Computed values

At the PBE+D3(BJ) level, CuAu-I AlGaAs$_2$ shows a lowest optical-branch frequency at the BZ center (negative for an imaginary mode) of 82.56 cm^-1. According to rVV10, WMoSe4 (space group P-6m2) has a lowest optical-branch frequency at the BZ center (negative for an imaginary mode) of 22.44 cm^-1. At the PET-OMAD-S (machine-learned potential) level, ZnHgTe2 (space group R3m) (+2% biaxial strain in the (0001) plane, other dimensions held) shows a lowest optical-branch frequency at the BZ center (negative for an imaginary mode) of 28.00 cm^-1. According to PET-OMat-S (machine-learned potential), CuKTeN$_2$ (space group P$\bar{4}$m2, #115) has a lowest optical-branch frequency at the BZ center (negative for an imaginary mode) of -223.6 cm^-1. At the r2SCAN meta-GGA level, α-CoSO$_4$ (pressurized to 4.5 GPa) shows a lowest optical-branch frequency at the BZ center (negative for an imaginary mode) of -67.11 cm^-1. According to r2SCAN meta-GGA, ZnGeCS (space group Pmm2) has a lowest optical-branch frequency at the BZ center (negative for an imaginary mode) of 135.6 cm^-1. According to GGA-PBE, Na4IrO4 (space group I4/m) (at 5 GPa) has a lowest optical-branch frequency at the BZ center (negative for an imaginary mode) of 162.0 cm^-1. According to r2SCAN meta-GGA, Zn$_2$HgCdS$_4$ (space group P3m1, #156) has a lowest optical-branch frequency at the BZ center (negative for an imaginary mode) of 28.15 cm^-1.